DFT results

[r2SCAN+D3(BJ)] CdI2 (R-3m), sheet, 3 layers: hole effective mass (harmonic mean over directions) = 0.704 m₀
[r2SCAN] Ti3Ga5 (Pmmm), neutral Ga-on-Ti antisite (next to 10 Ga and 2 Ti), 32-atom cell, Ga-rich: ΔEf = 0.93 eV
[PBEsol+D3(BJ)] Ba2MgB2O6 (R-3m): calculated largest gap near EF = 5.025 eV, calculated energy gap between occupied and unoccupied states = 5.025 eV
[PET-OMat-S (machine-learned potential)] Cs2YbBrCl3 (Immm): average volume per atom = 37.4 Å3/atom
[optB88-vdW] CaMg5ZnCu (Imm2): mean density of states in a window of roughly ±0.4 eV centred on EF = 0.476 states/eV per atom
[vdW-DF-cx] ScRhPtZn (F-43m): mean density of states in a window of roughly ±0.4 eV centred on EF = 0.447 states/eV per atom
[vdW-DF2] ordered Ga6Te0.5Se2.5S2 (P2/m): mean density of states in a window of roughly ±0.4 eV centred on EF = 0.326 states/eV per atom
[r2SCAN] A15 Ta3Au (Pm-3n), Zr substituting for Ta, 1 in 24: energy of substitution = -0.34 eV
[HSE12s+SOC] BaScAu (P4/nmm), (100) surface, 7.2 Å thick: calculated VBM–CBM gap = 0.00 eV
[PBEsol] AuSn2Bi (R3m): mean density of states in a window of roughly ±0.2 eV centred on EF = 0.570 states/eV per atom, avg. Fermi velocity vF = 8.344 10⁵ m/s
[MS-PBEl] NbMoSe3Te (Pmn21), sheet, 1 layer (remark: doubtful: it includes the strain energy of another functional's geometry): ΔHf = -0.61 eV atom⁻¹
[OFR2] MgIr4 (I4/m), (110) surface, 4.3 Å thick: mean density of states in a window of roughly ±0.2 eV centred on EF = 1.040 states/eV per atom